[HSE06 (relaxed in HSE06)] N2 interstitial in amorphous InGaZnO4 with a low mass density of 5.53 g cm⁻³, adjacent to a void, where the charge 0 state is an N2 molecule with no metal bound to either N, Fermi energy at the conduction band edge, relative to gaseous N2 (remark: a learned potential made the glass; not checked against measurements; without dispersion; one site in one model): formation energy in charge state 0 = 0.80 eV
[optB88-vdW//rev-vdW-DF2] cyclic adsorbate cyclo[C(C)CCCHCHCH] on a Ru(10-15) slab (remark: the same calculation in rev-vdW-DF2 missed its lab check): formation energy with CH4(g) and H2(g) as reference states = 6.84 eV
[r2SCAN+rVV10//rev-vdW-DF2] MoO(PhEt) adsorbed on Mo(321), PhEt: ethylbenzene (remark: the same calculation in rev-vdW-DF2 missed its lab check): formation energy w.r.t. Mo(s) + CH4(g) + H2O(g) + H2(g) = 3.94 eV
[rev-vdW-DF2] CH3CH2CHC on the N/Ti-terminated (100) surface of TiN (remark: this method missed its lab check): formation energy with CH4(g) and H2(g) as reference states = 4.30 eV
[r2SCAN+rVV10//rev-vdW-DF2] CF3CO adsorbed on Rh(211) (remark: the same calculation in rev-vdW-DF2 missed its lab check; the slab's lower magnetic state isn't used): E_f (vs. H2O(g), CH4(g), HF(g), H2(g)) = 3.53 eV
[rev-vdW-DF2] IrO(Me-amd) adsorbed on Ir(111), Me-amd: N,N'-dimethylacetamidinate (remark: this method missed its lab check): E_form (ref. Ir(s), CH4(g), NH3(g), H2O(g), H2(g)) = 4.38 eV
[rev-vdW-DF2] Mo(HN(CH3)2)(N(CH3)2)2(NH2) adsorbed on Mo/N-terminated β-Mo2N(001) (remark: this method missed its lab check): formation energy w.r.t. Mo(s) + CH4(g) + NH3(g) + H2(g) = 2.07 eV
[optB88-vdW//rev-vdW-DF2] Al(C2H5) adsorbed on Al-terminated Al3Ti(110) (remark: the same calculation in rev-vdW-DF2 missed its lab check): formation energy with Al(s), CH4(g) and H2(g) as reference states = 0.67 eV
[HSE] an O vacancy holding one H in amorphous In-Ga-Zn oxide (In:Ga:Zn = 4:2:3), mean over sites, Fermi level at the conduction band minimum, against ½O2 and ½H2 (remark: a learned potential made the glass; not checked against measurements): formation energy in charge state +1 = 3.02 eV
[rev-vdW-DF2] PH on CsCl-type RuSi(110) terminated by both Ru and Si (remark: this method missed its lab check): formation energy with PH3(g) and H2(g) as reference states = -0.90 eV
[optB88-vdW//rev-vdW-DF2] SiHI adsorbed on Si-terminated ZrSi2(021) (axes c < a < b) (remark: the same calculation in rev-vdW-DF2 missed its lab check): formation energy relative to SiH4(g), HI(g) and H2(g) = -1.66 eV